Simulation summary

SCAN predicts that Y<sub>2</sub>TaNbO<sub>8</sub> (P2) (remark: doubtful: it includes the strain energy of another functional's geometry) has a formation energy of -3.53 eV/atom.
PBE gives Li3BN2 (I41/amd) (remark: doubtful: it includes the strain energy of another functional's geometry) a formation energy of -0.81 eV/atom. Experiment gives Li3BN2 (phase not stated) a formation enthalpy of -534.5 kJ/mol (298 K, oxide melt solution calorimetry).
r²SCAN predicts that ordered Ga<sub>0.4</sub>Al<sub>0.6</sub>Sb (Cm) has a formation energy of -0.24 eV/atom.
PBE gives Mg<sub>2</sub>ZnCd<sub>3</sub>SSe<sub>5</sub> (P3m1) a formation energy of -0.83 eV/atom.
PBEsol predicts that PdPtGeSi (Pm) (remark: doubtful: it includes the strain energy of another functional's geometry) has a formation energy of -0.55 eV/atom.
PBE+D3 predicts that BiSbTe<sub>3</sub> (R3m) (remark: doubtful: it includes the strain energy of another functional's geometry) has a formation energy of -0.18 eV/atom.
SevenNet-0+D3(BJ) (machine-learned potential) predicts that a 2D form of BiSbSe<sub>2</sub>Te (R3m) (thickness 1 layer) has a formation energy of -0.20 eV/atom.
MACE-MPA-0 (machine-learned potential) gives romarchite (tin monoxide) (remark: doubtful: it includes the strain energy of another functional's geometry) a formation energy of -1.40 eV/atom. Experimentally, it has a formation enthalpy of -285.8 kJ/mol (298 K).
PET-OMAD-S (machine-learned potential) predicts that a 2D form of ordered HfSe<sub>1.5</sub>S<sub>0.5</sub> has a formation energy of -1.38 eV/atom.
PET-OMAD-S (machine-learned potential) predicts that SnGe<sub>2</sub>N<sub>4</sub> (P2<sub>1</sub>/m) has a formation energy of -0.03 eV/atom.
LDA predicts that Fe<sub>5</sub>Co<sub>4</sub>Ni (Cmmm) (remark: doubtful: it includes the strain energy of another functional's geometry) has a formation energy of 0.04 eV/atom.
PBE predicts that Sn<sub>4</sub>Ge<sub>3</sub>C (P-43m) has a formation energy of 0.35 eV/atom.